[PBEsol] CuAl2 (space group I4/mcm), randomly placed Nb atoms on Al sites, 11.9 per 100 lattice sites, or 18% of the Al sites: typical spacing from one niobium atom to the closest other niobium atom = 2.88 Å, typical d_NN(Nb→Cu) = 2.66 Å, typical d_NN(Nb→Al) = 2.72 Å, typical spacing from one copper atom to the closest other copper atom = 2.39 Å, typical d_NN(Cu→Al) = 2.47 Å, typical spacing from one aluminum atom to the closest other aluminum atom = 2.73 Å